Calculated properties

monoclinic GaAl2As3 (No. 6) | DFT-PBEsol | Hill shear modulus: 40.08 GPa | Hill-averaged Young's modulus: 101.4 GPa | Hill-averaged Poisson ratio: 0.265 | empirically predicted hardness H_V: 6.053 GPa
tetragonal YScCu (No. 129) | PET-OMAD-S (machine-learned potential) | Hill shear modulus: 24.99 GPa | Hill-averaged Young's modulus: 66.42 GPa | C11: 81.56 GPa | C12: 56.84 GPa | C13: 46.39 GPa | C33: 124.8 GPa
Li3PO4 (I-42m) | MACE-MPA-0 (machine-learned potential) | Hill shear modulus: 41.87 GPa | Hill-averaged Young's modulus: 104.5 GPa | C11: 115.5 GPa | C12: 40.75 GPa | C13: 54.06 GPa | C33: 93.71 GPa
rhombohedral Cs4MgAs2 (No. 166) | PET-OMAD-S+D3(BJ) (machine-learned potential) | Hill shear modulus: 6.91 GPa | Hill-averaged Young's modulus: 17.85 GPa | C11: 24.13 GPa | C12: 10.52 GPa | C13: 7.61 GPa | C33: 28.87 GPa
monoclinic lutetium tantalate (LuTaO4) (No. 12) | DFT-PBEsol | Hill shear modulus: 46.08 GPa | Hill-averaged Young's modulus: 126.4 GPa | Hill-averaged Poisson ratio: 0.371 | longitudinal sound velocity v_l (polycrystalline): 5.328 km s⁻¹ | shear sound speed (polycrystalline): 2.409 km s⁻¹
tetragonal MoGeSi (No. 129) | PET-OMat-S (machine-learned potential) | Hill shear modulus: 107.5 GPa | Hill-averaged Young's modulus: 263.8 GPa | C11: 274.2 GPa | C12: 127.8 GPa | C13: 76.37 GPa | C33: 337.2 GPa
monoclinic BaSrCa4P4 (No. 12) | DFT-r2SCAN | Hill shear modulus: 24.60 GPa | Hill-averaged Young's modulus: 61.96 GPa | ΔH_mix relative to BaCa2P2 (P-3m1) and SrCa2P2 (P-3m1): 5.835 meV atom⁻¹ | Hill-averaged Poisson ratio: 0.260 | longitudinal sound velocity v_l (polycrystalline): 5.175 km s⁻¹ | shear sound speed (polycrystalline): 2.949 km s⁻¹
monoclinic Ti8Co3Ni (No. 12) | EAM (force field) | Hill shear modulus: 35.14 GPa | Hill-averaged Young's modulus: 96.11 GPa | highest phonon frequency at q = 0 for the cell used in the calculation: 303.4 cm⁻¹ | ΔH_mix relative to Ti2Co (I4/mmm) and Ti2Ni (I4/mmm): 0.085 meV atom⁻¹ | Hill-averaged Poisson ratio: 0.368 | longitudinal sound velocity v_l (polycrystalline): 5.493 km s⁻¹